First-principles data

With r²SCAN, we obtain for Ca2Ag2Ga3 [#12] an interband imaginary permittivity ε″ at 3 eV of 7.7 and an interband imaginary permittivity ε″ at 5 eV of 5.0. With r²SCAN, we obtain for LaMg2Zn2Ga2 [#166] an interband imaginary permittivity ε″ at 0.5 eV of 20, an interband imaginary permittivity ε″ at 0.75 eV of 22, an interband imaginary permittivity ε″ at 1 eV of 22, an interband imaginary permittivity ε″ at 1.25 eV of 24, an interband imaginary permittivity ε″ at 1.5 eV of 28 and an interband imaginary permittivity ε″ at 2 eV of 25. With r²SCAN, we obtain for TiPtZnAl [#216] an interband imaginary permittivity ε″ at 0.5 eV of 11, an interband imaginary permittivity ε″ at 0.75 eV of 11, an interband imaginary permittivity ε″ at 1 eV of 5.6, an interband imaginary permittivity ε″ at 1.25 eV of 8.9, an interband imaginary permittivity ε″ at 1.5 eV of 36 and an interband imaginary permittivity ε″ at 2 eV of 19. Calculations on Sr2Pd2In [#71] with r²SCAN yield an interband imaginary permittivity ε″ at 0.5 eV of 63, an interband imaginary permittivity ε″ at 0.75 eV of 40, an interband imaginary permittivity ε″ at 1 eV of 25, an interband imaginary permittivity ε″ at 1.25 eV of 19, an interband imaginary permittivity ε″ at 1.5 eV of 14 and an interband imaginary permittivity ε″ at 2 eV of 8.8.